{"compound": "α-aluminium oxide", "system": "cobalt at an interstitial site (Co_i), charge +3, atom: Al with 6 O at 1.81 to 1.97 Å and 1 Co at 2.26 Å, 2.3 Å from the defect", "method": "r²SCAN", "ground-state partial charge on aluminum from Bader analysis [e]": 2.50, "Bader charge difference Δq of Al (defective minus pristine crystal) [e]": -0.01}
{"compound": "w-aluminum nitride", "system": "gallium–oxygen defect pair (Ga_Al–O_N), charge -1, atom: Al with 1 O at 1.76 Å and 3 N at 1.87 to 1.89 Å, 1.8 Å from the defect", "method": "r²SCAN", "ground-state partial charge on aluminum from Bader analysis [e]": 2.42, "Bader charge difference Δq of Al (defective minus pristine crystal) [e]": 0.01}